First-principles data

Q: What does rVV10 give for CuI2 (space group P42/nmc)?
A: The N(E) within ~0.2 eV of EF is 1.098 states/eV per atom, the GH is 6.99 GPa, the E_VRH is 19.03 GPa, the elastic stiffness constant C11 is 38.03 GPa, the elastic stiffness constant C12 is 17.44 GPa and the elastic stiffness constant C13 is 18.66 GPa.